Simulation summary

amorphous Sc₂O₃ network, one N2 molecule, at one cell's lowest site, centred 2.39 Å from the nearest atom of the undisturbed glass, closest contact N to Sc 2.44 Å, at rest by r²SCAN+rVV10 (remark: a learned potential made the glass; for the intact gas, which may also react with the glass) -> Bader charge of the molecule -0.19 e, bond length in the molecule 1.120 Å, largest displacement of an atom of the glass 0.21 Å, strain energy of the glass 0.25 eV
step RuCl₄* + Zn* → RuCl₃* + ZnCl* on Ru(0001) with a preadsorbed Zn coverage of 15.7 nm⁻², 1.02 nm² cell by rev-vdW-DF2 (remark: this method missed its lab check on clean surfaces' barriers; the path's real top is probably higher; the clean surface's value is doubtful; the barrier may be too low, as DFT didn't follow the whole path; only an estimate, as no saddle converged) -> energy of the transition state less that on the clean surface, both relative to the gas 2.94 eV
4H-silicon carbide, boron substituting for silicon neighboring gallium substituting for silicon, 4H polytype, charge -1, spin 1/2, on the hexagonal site of Si and the hexagonal site of Si, about C1 symmetry, nucleus: Ga with 4 C at 1.98 to 2.15 Å, part of the defect, 2.15 Å from the atom with the most spin by PBEsol on HSE06 geometries (remark: the isotropic part lacks core polarization) -> isotropic ⁶⁹Ga hyperfine coupling a -40.6 MHz, axial ⁶⁹Ga hyperfine coupling b (A∥ = a + 2b) 30.4 MHz
MgZnO2 (Pmc21) with H on 6.25% of the O sites (2.6×10²¹ cm⁻³), ordered alloy, periodic array of neutral dopants, site beside 2 Mg and 2 Zn, at the undoped r2SCAN lattice, site symmetry m, no spin-orbit coupling by DFT (r2SCAN) (remark: not checked against measurements; another form is close in energy, and other methods may prefer it) -> shift on doping of the lowest level into which the valence band edge splits -0.532 eV, spectral weight of the lowest level into which the valence band edge splits 9 %, shift on doping of the second-lowest level into which the valence band edge splits -0.097 eV, spectral weight of the second-lowest level into which the valence band edge splits 71 %, shift on doping of the third-lowest level into which the valence band edge splits 4.878 eV, spectral weight of the third-lowest level into which the valence band edge splits 7 %
zinc-blende GaAs (F-43m), As on Ga's site next to C on As's site, in its lowest form at each charge by DD-r²SCAN -> relaxation volume (charge -1, Fermi level at the valence band top) -15.9 Å³, relaxation volume (charge -1, Fermi level at the conduction band bottom) -34.1 Å³, slope of the formation energy with tensile biaxial strain in the (001) plane (charge -1, Fermi level at the valence band top) 85 meV/%, slope of the formation energy with tensile strain under uniaxial stress along [110] (charge -1, Fermi level at the valence band top, minimum over orientations) 34 meV/%, slope of the formation energy with tensile strain under uniaxial stress along [110] (charge -1, Fermi level at the valence band top, maximum over orientations) 50 meV/%
Cu (copper) (Fm3̄m), (111) cleavage through a layer of substitutional Ag on Cu sites, 2.01 Ag per nm² or 1 per 9 primitive cells of the plane, neutral cell, cut between atomic planes 2.06 Å apart, with Ag in the crystal before cleaving by DFT (r2SCAN) -> Bader charge of Ag -0.18 e, shortest Ag-Cu distance 2.571 Å, expansion normal to the sheet 0.06 Å
solid Fe(C5H4I)(C5H5) (C5H4I has SMILES Ic1cc[cH-]c1), molecular crystal, space group Pc, 4 formula units per primitive cell by rev-vdW-DF2 (remark: this method missed its lab check on differences between like compounds; melting and decomposition are ignored; this method overstates metal-organics' vapor pressures, on average over tenfold; this functional's sublimation energies depend on the pseudopotentials) -> log10 of the vapor pressure in Pa (25 °C) -0.3, log10 of the vapor pressure in Pa (75 °C) 1.9, log10 of the vapor pressure in Pa (125 °C) 3.6, sublimation temperature at a vapor pressure of 1 Torr 353 K
loss of a C atom from CHC* to the Al-terminated NiAl(100) surface, leaving CH* + C* by harmonic transition-state theory on r²SCAN+rVV10//rev-vdW-DF2 (remark: the same calculation in rev-vdW-DF2 missed its lab check on barriers) -> log10 of the forward rate constant in s⁻¹ (200 °C) -3.2, log10 of the forward rate constant in s⁻¹ (300 °C) -0.4, log10 of the forward rate constant in s⁻¹ (400 °C) 1.6, log10 of the backward rate constant in s⁻¹ (300 °C, per site at unit coverages) -8.7
amorphous In-Ga-Zn oxide (In:Ga:Zn = 1:4:1), Ga atom (with a share of the trapped electrons; neighbours O at 1.87, 1.93 and 2.01 Å; nearest metal In at 2.56 Å; 3.28 Å from the defect) at interstitial H (charge -1; as a hydroxyl; nearest metals In at 2.4 Å, Ga at 2.5 Å, Ga at 2.7 Å, In at 2.8 Å and In at 2.8 Å) by DFT (r2SCAN) (remark: not checked against measurements; a learned potential made the glass; metals trap two of the electrons, and in HSE06 such forms are almost never as stable as charge +1; includes a lasting rearrangement of the glass; without the cell's charged background, about 0.2 eV higher per unit of positive charge; with the core hole its sign may differ) -> initial-state Ga 1s binding-energy shift (relative to its element's mean in the defect-free film) 0.04 eV, initial-state Ga 1s binding-energy shift (relative to the same atom without the defect) 0.15 eV
stepped Si(001)-(2×1) with rebonded SB steps, H-terminated except at the reaction site, reaction CH3* + H* → CH4(g) (recombinative desorption) at two neighbouring rebonded atoms at a step's foot (Si-CH3 and Ge-H), 4.73 nm² cell by transition-state theory on HSE06-D3(BJ)//r²SCAN+rVV10 (remark: r2SCAN+rVV10 missed its lab check on barriers; a state with two lone dangling bonds may have a lower, spin-polarized form) -> log10 of the rate constant of crossing the barrier in s⁻¹ (400 °C) -6.8, log10 of the rate constant of crossing the barrier in s⁻¹ (600 °C) -2.2, log10 of the rate constant of crossing the barrier in s⁻¹ (800 °C) 0.7, log10 of the rate constant of crossing the barrier in s⁻¹ (1000 °C) 2.7
amorphous 1:1:4 indium-gallium-zinc oxide, Ga atom (bonded to 4 O; 3.86 Å from the defect) (the lower in shift of 2 such) at an O vacancy with one H 3.0 Å away (charge -1; as H on metal; the missing O was bonded to 1 In and 2 Zn; the metals nearest to the vacant site are In at 1.5 Å, Zn at 1.7 Å, Zn at 2.6 Å, Ga at 3.1 Å and Zn at 3.1 Å) by DFT (r2SCAN) (remark: not checked against measurements; a learned potential made the glass; metals trap two of the electrons, and in HSE06 such forms are almost never as stable as charge +1; without the cell's charged background, about 0.2 eV higher per unit of positive charge; with the core hole its sign may differ) -> initial-state Ga 1s binding-energy shift (relative to its element's mean in the defect-free film) -0.20 eV, initial-state Ga 1s binding-energy shift (relative to the same atom without the defect) 0.03 eV
amorphous 3:1:2 indium-gallium-zinc oxide, O atom (of a hydroxyl; neighbours In at 2.25 Å (which has 5 O), In at 2.27 Å (5 O), In at 2.51 Å (7 O); H at 0.979 Å; 0.98 Å from the defect) at interstitial H (charge +1; as a hydroxyl; nearest metals Zn at 2.5 Å, In at 2.5 Å, In at 2.8 Å, In at 2.9 Å and Ga at 2.9 Å) by DFT (r2SCAN) (remark: such values missed their lab check; a learned potential made the glass) -> quadrupole coupling C_Q of ¹⁷O -5.40 MHz, field-gradient asymmetry η 0.26
ZnSe (zinc selenide), platinum substituting for zinc by hybrid DFT (HSE06) (remark: spin-orbit coupling matters here, and is left out; less sure for a partly filled d or f shell; a charge may not be stable; the host's gap may be too narrow) -> transition level above valence band (-1/-2) 2.34 eV, transition level below conduction band (-1/-2) 0.08 eV
substitutional C on the Si site near the SiO₂/4H-SiC(112̄0) interface, 0.6 Å into the amorphous SiO2 from interface 2, at a site bonded to 1 C + 3 O, Fermi level at the VBM of 4H-SiC, against graphite and Si by HISS (remark: one site in one model; involves a charge that breaks a bond of the interface's own; its depth differs with its charge; not checked against measurements) -> formation energy (charge -2) 11.87 eV
Si(100)-(2×1) surface with all dimers doubly occupied by H (one per dimer atom), one impact of a neutral 50 eV Ar atom, incident at 55° from the normal, on a line that passes 1.07 Å from H 1.4 Å above the top and 1.85 Å from Si at the top, slab at 0 K by r²SCAN molecular dynamics (remark: not checked against measurements; a longer run might end differently; one trajectory, not a mean) -> number of the slab's bonds left broken (between the atoms that remain, after relaxing) 8, number of new bonds in the slab (between the atoms that remain, after relaxing) 9
reactant complex (RC) of the protolysis Mo(NH₂)₂Cl₂(g) + NH₃(g) → Mo(NH₂)₃Cl(g) + HCl(g), triplet by PBE0-D3(BJ)//ωB97X-D3(BJ) (remark: not checked against measurements) -> enthalpy at 298 K relative to the separated reactants -121.2 kJ/mol
InGaZnO₄ (IGZO) (P2/m), hafnium substituting for indium neighboring a gallium vacancy defect, with its cations ordered, on the In site with 6 O neighbours at a mean 2.19 Å, net spin 1 μB at charge +1 and 2 μB at charge 0, in a metastable form at charge +1 by DD-r²SCAN (remark: may be a broken-symmetry spin state; one charge is never the lowest (negative U); such values missed their lab check) -> relaxation energy (charge +1, from the geometry of charge 0) 0.98 eV, Huang Rhys factor (charge +1, from the geometry of charge 0) 31, effective phonon energy (charge +1, along the +1/0 configuration coordinate) 27 meV, relaxation energy (charge 0, from the geometry of charge +1) 1.26 eV, Huang Rhys factor (charge 0, from the geometry of charge +1) 37, effective phonon energy (charge 0, along the +1/0 configuration coordinate) 30 meV
gallium dangling bond back-bonded to three As atoms with an F atom added, near the interface of HfO₂ on GaAs(110), 0.9 Å into the GaAs from interface 2, the lower (110) face of GaAs against HfO2 by HISS (remark: one site in one model; shallow levels aren't counted; a lower structure may be missing; the passivant also bonds to other atoms) -> stable charge across the gap of GaAs 0.00 e
GaN (gallium nitride), iron at an interstitial site, charge +2, 4 unpaired electrons by hybrid DFT (HSE06) (remark: the force constants are rough) -> stretching force constant between Fe and N (the 3 nearest N) 6.9 eV/Å², stretching force constant between Fe and Ga (the 3 nearest Ga) 6.7 eV/Å², stretching force constant between Fe and Ga (the 4th to 6th nearest Ga) 7.3 eV/Å²
GaP (F-43m) with Zn on 3.12% of the Ga sites (7.7×10²⁰ cm⁻³), periodic array of neutral dopants, at the undoped r2SCAN lattice, no spin-orbit coupling by DFT (r2SCAN) (remark: not checked against measurements) -> dopant scattering potential for holes (rms matrix element times cell volume, between states 0.58 Å⁻¹ apart and 0.27 eV from the band edge) 47 eV Å³
O vacancy near the interface of SiO₂ on strain-relaxed Si₀.₇₅Ge₀.₂₅(001), 3.1 Å into the amorphous SiO2 from interface 1, at a site bonded to 2 Si by hybrid DFT (HSE06) (remark: one site in one model; one charge is only metastable; not converged with the cell's size; this method missed its lab check) -> transition level above valence band of amorphous SiO2 (+2/0) 2.69 eV, transition level below conduction band of amorphous SiO2 (+2/0) 4.78 eV
Sb₂Te₃ (antimony(III) telluride), Te primary knock-on atom (PKA), tetradymite structure, bonded to 3 Sb, 140-atom cell at 0 K, at r2SCAN+rVV10's lattice, kicked about 3° off [000-1], 121° from pointing at a bonded neighbour, on a line that passes 2.2 Å from the Sb atom 4.8 Å ahead, one trajectory after a recoil of 10.9 eV by r²SCAN molecular dynamics (remark: an atom ends near the limit at which its site counts as vacant) -> number of vacant Sb sites left 0.00, number of vacant Te sites left 0.00
a shorted capacitor of wurtzite AlN (0001) between Pt(111) electrodes, 8 cation planes thick, fcc Pt strained to fit the film, abrupt single-domain model, with 1/3 N removed for each outermost cation at its top interface, polarized away from the top interface by PBEsol on r²SCAN+rVV10 geometries (remark: the same calculation in HSE06 missed its lab check; an electrode reconstructed) -> electron barrier (interface that the polarization points away from) 2.43 eV, electron barrier (interface that the polarization points toward) 2.91 eV, hole barrier (interface that the polarization points away from) 1.80 eV, hole barrier (interface that the polarization points toward) 1.32 eV
amorphous oxide of In and Ga in the atomic ratio 2:1, In atom (bonded to 6 O; 3.94 Å from the defect) at an O vacancy holding two H (charge +2; as one H on metal and a hydroxyl; the missing O was bonded to 2 In and 2 Ga; nearest metals Ga at 1.9 Å, In at 2.2 Å, In at 2.3 Å, Ga at 3.3 Å and Ga at 3.5 Å) by DFT (r2SCAN) (remark: not checked against measurements; a learned potential made the glass; without the cell's charged background, about 0.2 eV higher per unit of positive charge; with the core hole its sign may differ) -> initial-state In 1s binding-energy shift (relative to its element's mean in the defect-free film) -0.04 eV, initial-state In 1s binding-energy shift (relative to the same atom without the defect) 0.05 eV
RuSi (ruthenium monosilicide) (Pm3̄m), Pt solute, rich limits set by the pure elements or spontaneous vacancies, ignoring other compounds by optB86b-vdW on r²SCAN geometries (remark: not checked against measurements) -> equilibrium activation energy of diffusion as an interstitial, from its most stable site (Ru-rich) 7.09 eV, equilibrium activation energy of diffusion as an interstitial, from its most stable site (Si-rich) 7.69 eV
B4 Al₀.₇₅Sc₀.₂₅N with 2.08% As occupancy of the anion site, stress-free, one quasi-random Al36Sc12N47As cell, uniform polarization reversal through the layered hexagonal structure by DFT (LDA) (remark: the same calculation in r2SCAN+rVV10 missed its lab check; real films switch at far lower fields) -> intrinsic coercive field from the path's steepest slope (forward) 15.6 MV/cm, intrinsic coercive field from the path's steepest slope (backward) 15.0 MV/cm
In on Si's site with added H near the interface of SiO2 on Si(001) (model 3), 3.4 Å into the Si from interface 1 by DFT (r2SCAN) (remark: one site in one model; not checked against measurements) -> binding energy (positive if bound) relative to interstitial H 8.3 Å into the Si (Fermi level at the VBM of Si) 1.18 eV, binding energy (positive if bound) relative to interstitial H 8.3 Å into the Si (Fermi level at mid-gap of Si) 1.18 eV, binding energy (positive if bound) relative to interstitial H 8.3 Å into the Si (Fermi level at the CBM of Si) 0.74 eV
amorphous oxide of Ga and Zn in the atomic ratio 1:5, Zn atom (bonded to 4 O at 1.93 to 2.12 Å), defect-free, quenched sample 6 by LAK on r²SCAN geometries (remark: such values missed their lab check; a learned potential made the glass) -> quadrupole coupling C_Q of ⁶⁷Zn 25.0 MHz
Ge (germanium), platinum at a substitutional site, at the measured lattice, charge +1, spin 1/2, about C3v symmetry, nucleus: Ge with 4 Ge at 2.45 Å, 7.97 Å from the atom with the most spin, mean of 3 alike by DD-PBE0 on HSE06 geometries (remark: sensitive to the k-mesh; rough, as it's sensitive to the k-mesh; the isotropic part lacks core polarization) -> isotropic ⁷³Ge hyperfine coupling a -8.39 MHz, axial ⁷³Ge hyperfine coupling b (A∥ = a + 2b) -0.55 MHz
bcc Mo Σ13 (431)[1̄11] symmetric tilt grain boundary containing Zr, substituting on the most open Mo site, one solute atom per 1.01 nm² by DFT (r2SCAN) (remark: this method missed its lab check) -> segregation energy from a substitutional site in bulk Mo (negative if bound) -0.92 eV
Cu₂Al₃ (P3̄m1), isolated 0.61 nm thick (112̄0) slab, 3 atomic layers, 300 K, current along [0001] by DFT (r2SCAN) (remark: not checked against measurements) -> ballistic conductance per width (Fermi level shifted by -0.2 eV) 4.22 G₀/nm, ballistic conductance per width (Fermi level shifted by -0.1 eV) 4.37 G₀/nm, ballistic conductance per width (Fermi level shifted by +0.1 eV) 4.55 G₀/nm, ballistic conductance per width (Fermi level shifted by +0.2 eV) 4.60 G₀/nm
β-gallium(III) oxide (C2/m), indium substituting for gallium neighboring a gallium vacancy defect, charge -2, spin 1/2, on the Ga site with 4 O at a mean 1.84 Å and the Ga site with 6 O at a mean 2.00 Å, about Cs symmetry, nucleus: Ga with 4 O at 1.83 to 1.87 Å, 4.29 Å from the atom with the most spin by DD-PBE0 on HSE06 geometries (remark: the isotropic part lacks core polarization) -> isotropic ⁶⁹Ga hyperfine coupling a -3.97 MHz, axial ⁶⁹Ga hyperfine coupling b (A∥ = a + 2b) 0.37 MHz